First-principles data

At the r2SCAN level, half-Heusler TaRhSn shows a highest phonon frequency of 260 cm-1, a highest longitudinal phonon frequency at gamma of 260 cm-1, a mean phonon frequency of 162 cm-1, a Debye temperature of the mean phonon frequency of 311 K, a widest phonon gap of 0 cm-1 and a zero point energy of 30.1 meV/atom.

According to HSE06 + SOC, conduction electrons in Cu₂CdGeSe₂S₂ (space group C2, no. 5) has a Seebeck coefficient at 900 K (doping 1e+18 per cm³) of -398 μV/K, a Seebeck coefficient at 900 K (doping 1e+19 per cm³) of -211 μV/K and a Seebeck coefficient at 900 K (doping 1e+20 per cm³) of -98 μV/K.